bixbyite In2O3, (N_{O}–Zn_{In}) defect complex, charge +2, spin 1, on the In site with 6 O at a mean 2.19 Å, about C1 symmetry, nucleus: In with 5 O at 2.10 to 2.17 Å, 2.64 Å from the atom with the most spin
functional: r²SCAN on HSE06 geometries
remark: the isotropic part lacks core polarization
isotropic ¹¹⁵In hyperfine coupling a: -4.07 MHz
axial ¹¹⁵In hyperfine coupling b (A∥ = a + 2b): 4.91 MHz